{"formula": "thermal atomic layer deposition of NiSi from Ni(CH2CHCH2)2, followed by Si2Cl6 and then H2, on the mixed Ni/Si-terminated NiSi(111) surface", "case": "doses: 10 Pa for 2 s then 100 Pa for 10 s then 100 Pa for 10 s, with 5 s purges", "xc": "a mean-field microkinetic model on optB88-vdW//rev-vdW-DF2 (worse than guessing on published processes)", "remark": "this model missed its lab check; growth from the precursor alone may be false; the model has no sink for the precursor's carbon, so any that stays limits growth; unlimited, CVD-like growth from an endless supply of gas, off the film's composition, with solid C favoured; the precursor alone deposits more if its residues can form a compound", "net Ni growth per cycle (400 °C) [atoms/nm²]": 5.9, "net Si growth per cycle (400 °C) [atoms/nm²]": 0.00}